DFT results

LDA gives ZrTiN(100) in Pmmn (slab thickness = 9.5 Å) a N(E) within ~0.2 eV of E_F of 0.839 states/eV per atom.
r2SCAN+SOC predicts that Hf₂Se in P6₃/mmc has a N(E) within ~0.2 eV of E_F of 0.378 states/eV per atom.
WC predicts that V₂Ru₂Ga(010) in Cmcm (slab thickness = 10.6 Å) has a N(E) within ~0.2 eV of E_F of 1.062 states/eV per atom.
PBEsol gives BaPdSn(110) in P2₁3 (slab thickness = 10.0 Å) a N(E) within ~0.2 eV of E_F of 0.485 states/eV per atom.
r2SCAN+rVV10 gives ordered YTe₀.₅S₀.₅(112̄0) in R3m (slab thickness = 9.9 Å) a N(E) within ~0.2 eV of E_F of 0.638 states/eV per atom.
r2SCAN gives VNi₂Al(110) in P4/mmm (slab thickness = 3.7 Å) (remark: doubtful: the cells may be in different spin or electronic states, so their differences needn't come from the stated change) a N(E) within ~0.2 eV of E_F of 0.793 states/eV per atom.
PBEsol gives La₃Rh₂In₃(010) in C2/m (slab thickness = 7.2 Å) a N(E) within ~0.2 eV of E_F of 0.783 states/eV per atom.
EV93 predicts that the (110) surface of Sc5Co4Pd in P4/mmm (6.5 Å film) has a N(E) within ~0.2 eV of E_F of 0.926 states/eV per atom.